Simulation summary

| compound | system | method | remark | transition-state energy (relative to the separated reactants) [eV] | reaction energy (from the separated reactants to the adsorbed products) [eV] | reaction energy (from the separated reactants to the separated products) [eV] |
|---|---|---|---|---|---|---|
| amorphous HfO2 film surface with an areal OH density of 6.7/nm² | reaction O-[C3H9Si]* + Hf(NEtMe)4 → O-Hf(NEtMe)3* + [C3H9Si]NEtMe (Hf(NEtMe)4 = tetrakis(ethylmethylamido)hafnium) at a full inhibitor layer of (dimethylamino)trimethylsilane (bound by SiMe3(NMe2) + H* → SiC3H9* + C2H7N; 2.5 per nm²), less one molecule per cell,, lateral cell area: 1.19 nm² | ωB97M-V//r2SCAN+rVV10 | not checked against measurements; one patch of a glass that a learned potential made; other bonds change too | -0.10 | -1.66 | -0.74 |